DFT results

1. FrSm(SeO4)2 [P-3]: r2SCAN shifted to the HSE06 gap refractive index at long wavelengths 1.62, electronic permittivity 2.61, refractive index at 589 nm 1.63, birefringence at long wavelengths 0.022, birefringence at 589 nm 0.023, Abbe number 54
2. GaTiV3Se8 [R3m, rhombohedral]: DFT-r2SCAN electrons per atom (filled shells, Ga 4s) 1.1, band centre from the valence band top (filled shells, Ga 4s) -7.61 eV, electrons per atom (filled shells, Ga 4p) 1.7, electrons per atom (filled shells, Ti 3d) 2.7, band centre from the valence band top (filled shells, Ti 3d) -2.37 eV, electrons per atom (filled shells, V 3d) 3.7
3. Ta2Nb5Au [I4/mmm, tetragonal]: DFT-r2SCAN mean Bader charge (Ta) -0.03 e, mean Bader charge (Nb) 0.33 e, mean Bader charge (Au) -1.58 e
4. C17H18O3 [Cc, monoclinic]: r2SCAN+rVV10 mean Bader charge (C) 0.12 e, mean Bader charge (H) 0.08 e, mean Bader charge (O) -1.14 e
5. Fe(CO3)(SO4) [P-1]: r2SCAN+U+rVV10 elastic constant (C11) 43.0 GPa, elastic constant (C12) 7.4 GPa, elastic constant (C13) 17.1 GPa, elastic constant (C22) 119 GPa, elastic constant (C23) 7.8 GPa, elastic constant (C33) 39.3 GPa
6. Li2Cu2PuS4 [C2/m, monoclinic]: DFT-r2SCAN effective density of valence states at 300 K 1.2e+20 per cm³, distance to the next valence band of its spin 0.00 eV, distance to the valence top of the other spin 0.07 eV
7. La6AsSe2S3 [C2/m, monoclinic]: r2SCAN+rVV10 volume 27 Å³/atom
8. La2CuSn3 [Cm]: DFT-r2SCAN net spin moment (with spin-orbit coupling) 0.20 μB per formula unit
9. NaRa4CuO4(CO3)2 [I-42m, tetragonal]: DFT-r2SCAN formation energy -2.2 eV/atom
10. V6SiC3 [P21/m, monoclinic]: DFT-r2SCAN nearest neighbours (V–C) 2.02 Å, nearest neighbours (V–Si) 2.39 Å
11. Ba2GeSbTe5 [Cmc21]: r2SCAN+rVV10 mean Bader basin volume (Ba) 28.6 Å³, mean Bader basin volume (Ge) 21.3 Å³, mean Bader basin volume (Sb) 26.6 Å³, mean Bader basin volume (Te) 43.0 Å³
12. C40 tantalum disilicide: DFT-r2SCAN interband ε2 (0.5 eV) 43, interband ε2 (0.75 eV) 12, interband ε2 (1 eV) 8.5, interband ε2 (1.25 eV) 13, interband ε2 (1.5 eV) 19, interband ε2 (2 eV) 15